Calculated properties

4H-SiC, Mn on C's site, 4H polytype, quasi-cubic (k) C site, charge +2, 3 unpaired electrons, Mn relaxed off the site, like an interstitial beside a vacancy, no free-carrier scattering, 1e20 defects/cm³, averaged over directions | PBEsol (partly with r2SCAN force constants) + T-matrix and Boltzmann transport (remark: the same calculation in r2SCAN missed its lab check on dopants that give free carriers; the defect's scattering is probably a little low; leaves out scattering by the defect's spin or reorientation; from a small supercell, whose images affect the defect strongly) | phononic thermal conductivity k_ph at 200 K 197 W/(m·K) | phononic thermal conductivity k_ph at 400 K 97.8 W/(m·K) | phononic thermal conductivity k_ph at 600 K 71.0 W/(m·K)
C [Fd-3m], Nb on C's site, charge -1, 2 unpaired electrons, no free-carrier scattering, 1e20 defects/cm³ | r2SCAN + T-matrix and Boltzmann transport (remark: this method missed its lab check on dopants that give free carriers; leaves out scattering by the defect's spin or reorientation) | phononic thermal conductivity k_ph at 200 K 645 W/(m·K) | phononic thermal conductivity k_ph at 400 K 428 W/(m·K) | phononic thermal conductivity k_ph at 600 K 385 W/(m·K)
wurtzite AlN [P63mc], Sb on Al's site, charge -2, no free-carrier scattering, 1e20 defects/cm³, averaged over directions | PBEsol (partly with r2SCAN force constants) + T-matrix and Boltzmann transport (remark: the same calculation in r2SCAN missed its lab check on dopants that give free carriers; the defect's scattering is probably a little low; from a small supercell, whose images affect the defect strongly) | phononic thermal conductivity k_ph at 200 K 90.3 W/(m·K) | phononic thermal conductivity k_ph at 400 K 62.5 W/(m·K) | phononic thermal conductivity k_ph at 600 K 49.3 W/(m·K)
alpha-gallium oxide [R-3c, rhombohedral], P(Ga) defect, charge state +2, free-carrier scattering neglected, defect concentration 1 × 10²⁰ cm⁻³, directionally averaged | PBEsol (partly with r2SCAN force constants) + T-matrix and Boltzmann transport (remark: the same calculation in r2SCAN missed its lab check on dopants that give free carriers; the defect's scattering is probably a little low) | phononic thermal conductivity k_ph at 200 K 22.9 W/(m·K) | phononic thermal conductivity k_ph at 400 K 10.3 W/(m·K) | phononic thermal conductivity k_ph at 600 K 6.81 W/(m·K)
indium gallium zinc oxide [R3m, rhombohedral], N(O) defect, 1 × 10²⁰ cm⁻³ defects of charge -1 on oxygen sites surrounded by 3 Ga and 1 Zn, ordered structural model, phonon scattering by carriers ignored, mean over crystal directions | r2SCAN + T-matrix and Boltzmann transport (remark: this method missed its lab check on dopants that give free carriers; the defect's scattering is probably a little low; the real, disordered material conducts heat much less well) | phononic thermal conductivity k_ph at 200 K 41.1 W/(m·K) | phononic thermal conductivity k_ph at 400 K 16.8 W/(m·K) | phononic thermal conductivity k_ph at 600 K 10.6 W/(m·K)
alpha-alumina, P(Al) defect, defect charge -2, P in a relaxed off-site position, scattering by free carriers excluded, 1e20 defects per cm³, mean over crystal directions | PBEsol (partly with r2SCAN force constants) + T-matrix and Boltzmann transport (remark: the same calculation in r2SCAN missed its lab check on dopants that give free carriers; the defect's scattering is probably a little low) | phononic thermal conductivity k_ph at 200 K 40.6 W/(m·K) | phononic thermal conductivity k_ph at 400 K 19.3 W/(m·K) | phononic thermal conductivity k_ph at 600 K 13.4 W/(m·K)
diamond cubic silicon [Fd-3m, cubic], N(Si) defect, neutral, off-center N, 1 unpaired electron, defect concentration 1×10²⁰ cm⁻³ | PBEsol (partly with r2SCAN force constants) + T-matrix and Boltzmann transport (remark: the same calculation in r2SCAN missed its lab check; leaves out scattering by the defect's spin or reorientation; from a small supercell, whose images affect the defect strongly; sensitive to a small gap between the defect's levels) | phononic thermal conductivity k_ph at 200 K 101 W/(m·K) | phononic thermal conductivity k_ph at 400 K 53.0 W/(m·K) | phononic thermal conductivity k_ph at 600 K 36.9 W/(m·K)
cubic aluminum arsenide, Ni(i) defect, charge q = 0, n_def = 1×10²⁰ cm⁻³ | HSE06 (partly with r2SCAN force constants) + T-matrix and Boltzmann transport (remark: the same calculation in r2SCAN missed its lab check; rough, as an atom is too loosely held to be harmonic) | phononic thermal conductivity k_ph at 200 K 51.2 W/(m·K) | phononic thermal conductivity k_ph at 400 K 30.2 W/(m·K) | phononic thermal conductivity k_ph at 600 K 22.0 W/(m·K)